Simulation summary

Task: estimate the revPBE+D3(BJ) result for Cu2PbO2 (C2/c) ((001) plane strained biaxially by -2.25%).
Answer: m_e* 0.41 mₑ

Task: estimate the r2SCAN result for Ta2O5 (Pmm2) (uniaxially strained by +1% along [001], zero transverse strain).
Answer: m_e* 0.60 mₑ